DFT results

[r2SCAN meta-GGA] monoclinic PdAu₆Zn₂ (No. 12): unsigned quadrupole coupling constant (QCC) of Zn = 4.47 MHz, highest-frequency Zn NQR line = 1.27 MHz
[r2SCAN meta-GGA] tetragonal Ba₂MgIn₄Al₃ (No. 115): σ_abs/V for a small spherical nanoparticle in water at λ = 400–700 nm = 12 μm²/μm³, σ_abs/V for a small spherical nanoparticle in water at λ = 700–1350 nm = 5.0 μm²/μm³
[r2SCAN meta-GGA] monoclinic CaLa₂HfP₄ (No. 10): resistivity–mean free path product along the worst axis = 118 ×10⁻¹⁶ Ω m²
[r2SCAN meta-GGA] orthorhombic KCd(OCN)₃ (No. 62): incompressibility = 28 GPa
[r2SCAN meta-GGA] orthorhombic TiNbAs (No. 62): 4p orbital population per As atom (occupied states) = 3.7, EF-referenced center of mass of the occupied As 4p partial DOS = -4.67 eV
[r2SCAN meta-GGA] monoclinic RbYb(SO₄)₂ (No. 13): local magnetic moment on Yb = 0.92 μB
[r2SCAN meta-GGA] cubic ScRuAgIn (No. 216): calculated E_gap = 0.00 eV
[r2SCAN meta-GGA] hexagonal SrAg₆Ga₄ (No. 187): ΔHf = -0.15 eV/atom
[r2SCAN+U] Ruddlesden–Popper Sr₄Cr₃O₁₀: 3d orbital population per Cr atom (occupied states) = 4.0, VBM-referenced center of mass of the occupied Cr 3d partial DOS = -3.54 eV, 2p orbital population per O atom (occupied states) = 5.1, VBM-referenced center of mass of the occupied O 2p partial DOS = -3.00 eV
[r2SCAN meta-GGA] monoclinic Sr₂Bi₂O₂S₃ (No. 12): effective mass of electrons = 0.45 m_0
[r2SCAN meta-GGA] monoclinic Rh₂AuAl₈ (No. 12): shear modulus μ = 59.8 GPa, elastic modulus = 156 GPa, Poisson's ratio = 0.31, ρ_calc = 6.08 g/cm³, inverse volume compressibility = 133 GPa, AU = 0.21
[r2SCAN meta-GGA] monoclinic W₃Al₈ (No. 12): single-crystal elastic constant C46 = -19.0 GPa
[r2SCAN+U] triclinic CrW₃(PO₄)₆ (No. 1): abs(m_spin) on Cr (SOC) = 2.42 μB, abs(m_spin) on W (SOC) = 0.42 μB, total spin moment (SOC included) = 0.13 μB per formula unit
[r2SCAN meta-GGA] tetragonal Th₂TlH₄ (No. 140): unscreened Drude plasma energy = 3.33 eV, minimum unscreened ħω_p over polarizations = 2.95 eV, lowest plasmon frequency = 9.81 eV, Q_LSP (−ε′/ε″) at 633 nm = 0.04, solar absorptance of an opaque sample = 47 %, visible transmittance T_vis at a film thickness of 10 nm = 24 %
[r2SCAN meta-GGA] monoclinic TcO₂: hole effective mass along b = 1.8 m_0, mh at 21° to the (100) plane normal = 2.0 m_0, mh* (21° from c) = 2.8 m_0
[r2SCAN+rVV10] orthorhombic SiH₂Br₂ (No. 43): ΔHf = -0.46 eV/atom